non-crystalline Ga2O3, Ga atom (neighbours O at 1.83, 1.87, 1.87 and 1.88 Å; nearest metal Ga at 2.97 Å; 4.08 Å from the defect) at an O vacancy holding one H (charge 0; as H on metal; the missing O was bonded to 3 Ga; nearest metals Ga at 2.2 Å, Ga at 2.4 Å, Ga at 2.6 Å, Ga at 3.1 Å and Ga at 3.3 Å) / r2SCAN meta-GGA (remark: not checked against measurements; a learned potential made the glass; this method's Ga and In couplings were 30 to 70% too small in two measured radicals; the isotropic part lacks core polarization; this form is never the stable one in HSE06) / isotropic ⁶⁹Ga hyperfine coupling: 41.4 MHz / principal ⁶⁹Ga hyperfine value (smallest in size): 38.8 MHz / principal ⁶⁹Ga hyperfine value (middle in size): 39.1 MHz / principal ⁶⁹Ga hyperfine value (largest in size): 46.2 MHz
a-InGaZnO4 at a low density of 5.24 g/cm³, Ga atom (neighbours O at 1.82, 1.83, 1.85 and 1.89 Å; nearest metal Zn at 3.13 Å; 4.71 Å from the defect) at an O vacancy (charge +1; the missing O was bonded to 2 Ga and 1 Zn; nearest metals Ga at 1.8 Å, Zn at 2.1 Å, Ga at 2.7 Å, Zn at 3.1 Å and Zn at 3.6 Å) / LAK on r²SCAN geometries (remark: not checked against measurements; a learned potential made the glass; the isotropic part lacks core polarization; this form is never the stable one in HSE06) / isotropic ⁶⁹Ga hyperfine coupling: 56.9 MHz / principal ⁶⁹Ga hyperfine value (smallest in size): 54.0 MHz / principal ⁶⁹Ga hyperfine value (middle in size): 54.5 MHz / principal ⁶⁹Ga hyperfine value (largest in size): 62.0 MHz